DFT (r2SCAN) gives Pt at the Σ5 symmetric tilt grain boundary on the (310) plane with [001] tilt axis in fcc Rh (substitutional at the most open Rh site, one solute per 0.91 nm²) (remark: this method missed its lab check) a ΔE_seg (bulk Rh substitutional reference, negative = exothermic segregation) of -0.19 eV.